Computed values

[r²SCAN] GaSbO4 in I41md: density = 6.58 g/cm³, energy above competing phases = -102 meV/atom, cohesive energy = 4.59 eV/atom [experiment: GaSbO4 (tetragonal, P42/mnm): density 6.57 g/cm³ (powder, from lattice parameters, X-ray density)]
[a learned potential, which relaxed it where DFT didn't] TaTi₅CN₆ in P1, #1: volume, as a learned potential alone relaxes it = 10.17 Å³ per atom, formation energy, as a learned potential alone relaxes it = -1.463 eV per atom, energy above rivals, as a learned potential alone relaxes it = 115 meV per atom
[r2SCAN+rVV10] Ba-Pd-Ag compound Ba₂PdAg in Fm-3m, #225, (1 1 1) face: surface energy = 0.67 J/m²
[r2SCAN+rVV10] cesium lutetium arsenide (Cs₃LuAs₂) in Ibam, #72, (1 0 0) face: ionization potential = 1.65 eV
[r²SCAN] Ba-Zn compound Ba₂Zn in I4/mmm, #139: net moment = 0.00 μB per atom
[r²SCAN] CsCl-type BiTh, (1 1 0) face: work function = 3.58 eV
[GGA-PBE] Rb-Rh-Pb compound Rb₂Rh₃Pb₅ in R-3m, #166: density = 8.24 g/cm³, cohesive energy = 3.46 eV/atom, states at Fermi level = 0.55 per eV per atom
[r2SCAN+D4] NbIO₆ in P312, #149: volume = 14.9 Å³ per atom
[r2SCAN+rVV10] Hf₂P₃S in P4/nmm, #129: density = 8.14 g/cm³, cohesive energy = 5.70 eV/atom, states at Fermi level = 0.231 per eV per atom
[r²SCAN] La-Zn-Ga compound LaZnGa in P-6m2, #187: density = 6.59 g/cm³, cohesive energy = 3.36 eV/atom, states at Fermi level = 0.07 per eV per atom
[r²SCAN] lithium magnesium aluminum phosphide (Li₂Mg₂AlP₃) in Imm2, #44: volume = 18.7 Å³ per atom
[our DFT code (r2SCAN, Freysoldt)] threefold-coordinated oxygen vacancy adjacent to Mg in HfO₂ at Δμ(O) = −2 eV: depth of the first electron = 1.05 eV, optical depth of the first electron = 2.09 eV, correlation energy U = 0.739 eV, binding energy = 1.77 eV
[r²SCAN] NaMgCl3 in R-3: energy of formation = -2.13 eV per atom
[r²SCAN] Ca-Mn-Al compound CaMn₄Al₈ in I4/mmm, #139: energy of formation = -0.29 eV per atom
[VASP (PBEsol with hybrid band edges)] ZnTe incorporating 3% MgTe and 10^18.3 phosphorus atoms per cm³, grown at 1000 °C with anion share 0.25 under a hydrogen pressure of 10^0 bar and subsequently heat-treated at 450 °C: log10 of the holes per cm³ = 18.07, log10 of the compensating charge per cm³ = 16.2, log10 of the solubility per cm³ = 19.30, supersaturation = -0.513 eV
[r²SCAN] platinum phosphide (PtP₂) in Pnnm, #58, (1 0 0) face: surface energy = 1.64 J/m²